{"compound": "monoclinic Sr3CaSe8", "space_group": "P2, monoclinic", "system": "+2.4% uniaxial strain parallel to [001]", "method": "PET-MAD-S 1.6+D3(BJ) (machine-learned potential)", "frequency of the lowest Γ-point optical mode (negative values denote imaginary frequencies) [1/cm]": 50.91}
{"compound": "rhombohedral LiAl2NbO6", "space_group": "R3, rhombohedral", "method": "PBEsol", "E_f [eV per atom]": -2.78}
{"compound": "monoclinic Cu10InSn", "space_group": "C2/m, monoclinic", "method": "MACE-MPA-0 (machine-learned potential)", "mean atomic volume [Å3/atom]": 13.6}
{"compound": "rhombohedral InB4NP4", "space_group": "R3m, rhombohedral", "method": "r²SCAN+SOC", "me* [m0]": 0.38}
{"compound": "Cu6InAl", "space_group": "P-6m2", "method": "HISS", "mean density of states in a window of roughly ±0.2 eV centred on EF [states/eV per atom]": 0.265}
{"compound": "trigonal Zr2HfC2N", "space_group": "P-3m1, trigonal", "method": "MS2", "computed band gap [eV]": 0.00}
{"compound": "tetragonal Ta2NbRu", "space_group": "P4/mmm, tetragonal", "system": "biaxial ε∥ = -0.75%, (100) plane", "method": "PBEsol+DMFT", "largest persistent d-electron local moment in the paramagnet [μB]": 0.102, "largest instantaneous d-electron local moment [μB]": 1.707, "quasiparticle mass renormalization": 1.065}
{"compound": "cubic RuPdP", "space_group": "F-43m, cubic", "method": "BLYP", "remark": "without LO-TO splitting", "highest-frequency Γ mode without LO–TO splitting [1/cm]": 279}
{"compound": "orthorhombic CdSiPBi", "space_group": "I2_12_12_1, orthorhombic", "system": "-1.2% uniaxial strain parallel to [010]", "method": "PBEsol", "mean atomic volume [Å3/atom]": 26.1}
{"compound": "Cu3CdZn2O6", "space_group": "P3m1", "method": "PBEsol", "remark": "doubtful", "mean atomic volume [Å3/atom]": 12.0}
{"compound": "rhombohedral RbLi2BiBr6", "space_group": "R-3, rhombohedral", "method": "PET-OMat-S (machine-learned potential)", "E_f [eV per atom]": -1.42}
{"compound": "orthorhombic Li2MgBr4", "space_group": "Cmmm, orthorhombic", "system": "+2.25% [100]/[001] shear strain", "method": "r²SCAN", "total energy per atom referenced to zero strain [meV per atom]": 0.391, "σ_shear [GPa]": 0.235}
{"compound": "YScIn2N4", "space_group": "I-4m2", "method": "TPSS", "remark": "doubtful: it includes the strain energy of another functional's geometry", "E_f [eV per atom]": -0.81}
{"compound": "orthorhombic SrMgPt2Ga4", "space_group": "Amm2, orthorhombic", "method": "PET-OMat-S (machine-learned potential)", "frequency of the lowest Γ-point optical mode (negative values denote imaginary frequencies) [1/cm]": 50.18}
{"compound": "tetragonal La2CdO2", "space_group": "I4/mmm, tetragonal", "method": "vdW-DF-cx", "E_f [eV per atom]": -2.49}
{"compound": "tetragonal Ti2MoAu", "space_group": "P4/mmm, tetragonal", "method": "HSE06", "E_f [eV per atom]": -0.35}